formula, theory, remark, log10 of the rate constant of the forward reaction in s⁻¹ at 200 °C, log10 of the rate constant of the forward reaction in s⁻¹ at 300 °C, log10 of the rate constant of the forward reaction in s⁻¹ at 400 °C, "log10(k_rev/s⁻¹) at 300 °C, per site at unit coverages", log10 of the probability of reaction per surface impingement from the gas at 300 °C
surface reaction CH3CCH_ads → CH3CC_ads + H_ads on single-crystal Mo(321), harmonic transition-state theory on optB88-vdW//rev-vdW-DF2, the same calculation in rev-vdW-DF2 missed its lab check on barriers, 6.6, 7.7, 8.6, 4.0, 0.0
surface reaction cyclo[C(CH(CH3)2)CH2CH2C(CH3)CHCH](a) → cyclo[C(CH(CH3)2)CHCH2C(CH3)CHCH](a) + H(a) on the Ru(10-11) facet, harmonic transition-state theory on r2SCAN+rVV10//rev-vdW-DF2, the same calculation in rev-vdW-DF2 missed its lab check on barriers, 13.0, 13.1, 13.1, 6.0, 0.0